When the Zr–Y complex (ZrAl–YAl) in w-aluminum nitride (charge -1, spin 1, about Cs symmetry, nucleus: Al with 4 N at 1.86 to 1.94 Å, 3.31 Å from the atom with the most spin) is calculated with r2SCAN on HSE06 geometries (remark: sensitive to the k-mesh; the isotropic part lacks core polarization), the ²⁷Al Fermi contact coupling A_iso is 5.19 MHz and the ²⁷Al anisotropic hyperfine constant b (A∥ = a + 2b) is 0.34 MHz.
We ran DD-PBE0 on HSE06 geometries on the Cu–Al complex (Cu_i–Al_Hf) in monoclinic hafnium oxide (charge -1, spin 1/2, about C1 symmetry, nucleus: Al with 5 O at 1.84 to 2.00 Å and 1 Cu at 2.53 Å, part of the defect, 2.53 Å from the atom with the most spin) (remark: this charge is never the stable one; the isotropic part lacks core polarization) and found that its ²⁷Al Fermi contact coupling A_iso is -1.23 MHz and its ²⁷Al anisotropic hyperfine constant b (A∥ = a + 2b) is 0.23 MHz.
We ran r2SCAN on HSE06 geometries on N on O's site next to a vacancy of Al in θ-Al2O3 (C2/m) (charge -3, spin 1/2, on the Al site with 4 O at a mean 1.77 Å and the O site with 3 Al at a mean 1.83 Å, about Cs symmetry, nucleus: Al with 4 O at 1.75 to 1.78 Å, 4.25 Å from the atom with the most spin) (remark: the isotropic part lacks core polarization) and found that its ²⁷Al Fermi contact coupling A_iso is 6.78 MHz and its ²⁷Al anisotropic hyperfine constant b (A∥ = a + 2b) is 0.78 MHz.
When Al on Ti's site next to a vacancy of O in tetragonal SrTiO3 (I4/mcm) (charge +2, spin 1/2, on the O site with 4 Sr and 2 Ti at a mean 2.49 Å, about C1 symmetry, nucleus: Al with 5 O at 1.78 to 1.85 Å, part of the defect, 1.84 Å from the atom with the most spin) is calculated with DD-PBE0 on HSE06 geometries (remark: some of the distortion may be the host's own; the isotropic part lacks core polarization), the ²⁷Al Fermi contact coupling A_iso is -28.4 MHz and the ²⁷Al anisotropic hyperfine constant b (A∥ = a + 2b) is -0.81 MHz.
We ran r2SCAN on HSE06 geometries on the Al–Al complex (AlGe–AlGe) in alpha-quartz germanium dioxide (P3121) (charge -1, spin 1/2, about C1 symmetry, nucleus: Al with 4 O at 1.72 to 1.83 Å, part of the defect, 1.83 Å from the atom with the most spin, mean of 2 alike) (remark: the isotropic part lacks core polarization) and found that its ²⁷Al Fermi contact coupling A_iso is -26.2 MHz and its ²⁷Al anisotropic hyperfine constant b (A∥ = a + 2b) is 1.02 MHz.
We ran r2SCAN on HSE06 geometries on the Zn–Al complex (ZnGa–AlGa) in beta-gallium oxide (C2/m) (charge +1, spin 1, on the Ga site with 4 O at a mean 1.84 Å and the Ga site with 6 O at a mean 2.00 Å, about C1 symmetry, nucleus: Al with 6 O at 1.87 to 1.99 Å, part of the defect, 1.97 Å from the atom with the most spin) (remark: the isotropic part lacks core polarization) and found that its ²⁷Al Fermi contact coupling A_iso is -8.09 MHz and its ²⁷Al anisotropic hyperfine constant b (A∥ = a + 2b) is 0.40 MHz.
We ran PBEsol on HSE06 geometries on the B–Al complex (BSi–AlSi) in sinoite (disilicon dinitride oxide) (charge -1, spin 1/2, about C1 symmetry, nucleus: Al with 1 O at 1.71 Å and 3 N at 1.80 to 1.90 Å, part of the defect, 1.9 Å from the atom with the most spin) (remark: the isotropic part lacks core polarization) and found that its ²⁷Al Fermi contact coupling A_iso is -18.6 MHz and its ²⁷Al anisotropic hyperfine constant b (A∥ = a + 2b) is 0.41 MHz.